At the DFT-r2SCAN level, IrCu3 [#225] (remark: without LO-TO splitting) shows an ω_max(Γ) of 222 cm⁻¹.